Simulation summary

crystal & space group & method & remark & magnetic moment [μB per atom] \\
\hline
FeSnF5 & I4, #79 & r²SCAN+U & - & 0.00 \\
RbCd2Bi2 & P-3m1, #164 & DFT-r2SCAN & - & 0.00 \\
NbPdP & Pnma, #62 & DFT-r2SCAN & - & 0.00 \\
Fe3Co4Ge & P4/mmm & DFT-r2SCAN & - & 1.97 \\
Zr2PTe2 & R-3m, #166 & r²SCAN+rVV10 & - & 0.00 \\
Hf5CuSn3 & P63/mcm, #193 & DFT-r2SCAN & - & 0.00 \\
EuZr(BO3)2 & P21/m & DFT-r2SCAN & the magnetic order is undecided & 0.70 \\
PtBiSb & P213, #198 & r²SCAN+rVV10 & - & 0.00 \\
CsNiH2 & Cmcm, #63 & DFT-r2SCAN & - & 0.00 \\
Mn4As2Te & I-4m2, #119 & r²SCAN+rVV10 & - & 0.00 \\
Y2Fe9Si8 & R-3m, #166 & DFT-r2SCAN & - & 0.00 \\
ScAu4 & I4/m, #87 & DFT-PBE & - & 0.00 \\
Mg2ScCr3O8 & C2 & r²SCAN+U & - & 0.00 \\
RbNiFeF6 & Pmmm, #47 & r²SCAN+U & - & 0.00 \\
GdOsGa3 & Pm-3m, #221 & DFT-r2SCAN & - & 0.45 \\
Eu6PbSnO2 & P4/mmm, #123 & DFT-r2SCAN & - & 4.20 \\